Computed values

We ran PET-OMat-S (machine-learned potential) on ordered Hf0.5Zr0.5Pd3 [P4/mmm, #123] and found that its elastic tensor component C44 is 93.47 GPa, its Poisson's ratio ν_H in the Hill approximation is 0.306, its longitudinal sound speed in the polycrystalline material is 4.820 km s⁻¹, its polycrystalline transverse sound velocity is 2.548 km s⁻¹ and its Debye temperature from elastic constants is 335.2 K. When Co3PtNi2 [P3m1, #156] is calculated with SevenNet-l3i5 (machine-learned potential), the elastic tensor component C44 is 60.22 GPa, the Poisson's ratio ν_H in the Hill approximation is 0.287, the longitudinal sound speed in the polycrystalline material is 4.525 km s⁻¹, the polycrystalline transverse sound velocity is 2.474 km s⁻¹ and the Debye temperature from elastic constants is 359.8 K. We ran SevenNet-0 (machine-learned potential) on PtRh4 [I4/m, #87] and found that its elastic tensor component C44 is 95.04 GPa, its Poisson's ratio ν_H in the Hill approximation is 0.385, its longitudinal sound speed in the polycrystalline material is 4.909 km s⁻¹, its polycrystalline transverse sound velocity is 2.124 km s⁻¹ and its Debye temperature from elastic constants is 292.6 K. We ran PET-OMat-S (machine-learned potential) on FeCo5Pd [R3m, #160] and found that its elastic tensor component C44 is 45.25 GPa, its Poisson's ratio ν_H in the Hill approximation is 0.338, its longitudinal sound speed in the polycrystalline material is 5.221 km s⁻¹, its polycrystalline transverse sound velocity is 2.585 km s⁻¹ and its Debye temperature from elastic constants is 379.9 K. When Nb2MoGa2 [P4/mbm] is calculated with PET-OMAD-S (machine-learned potential), the elastic tensor component C44 is 129.8 GPa and the Poisson's ratio ν_H in the Hill approximation is 0.297. When YTiMoIr2 [I-4m2, #119] is calculated with PET-OMAD-S (machine-learned potential), the elastic tensor component C44 is 44.51 GPa, the Poisson's ratio ν_H in the Hill approximation is 0.367, the longitudinal sound speed in the polycrystalline material is 4.704 km s⁻¹, the polycrystalline transverse sound velocity is 2.155 km s⁻¹ and the Debye temperature from elastic constants is 271.7 K. We ran PET-OMat-S (machine-learned potential) on Pt4NiCu5 [P4/mmm, #123] and found that its elastic tensor component C44 is 86.89 GPa, its Poisson's ratio ν_H in the Hill approximation is 0.360, its longitudinal sound speed in the polycrystalline material is 4.222 km s⁻¹, its polycrystalline transverse sound velocity is 1.974 km s⁻¹ and its Debye temperature from elastic constants is 279.1 K. We ran PET-MAD-S 1.6 (machine-learned potential) on Pd6AuLi [P4/mmm, #123] and found that its elastic tensor component C44 is 60.32 GPa, its Poisson's ratio ν_H in the Hill approximation is 0.372, its longitudinal sound speed in the polycrystalline material is 4.051 km s⁻¹, its polycrystalline transverse sound velocity is 1.831 km s⁻¹ and its Debye temperature from elastic constants is 249.6 K.